K3VO4 (I-42m, #121) was studied in r2SCAN, where its ρ equals 2.40 g/cc, its E_hull (compound itself excluded from the hull) equals 71 meV atom⁻¹ and its cohesion energy equals 4.62 eV per atom.